triclinic La₄AlGa₃O₁₂ in No. 2 by HISS (remark: doubtful: this method may have relaxed the cell to another structure than the given one) -> energy of mixing from LaGaO3 and LaAlO3 in the Pnma structure 4.610 meV/atom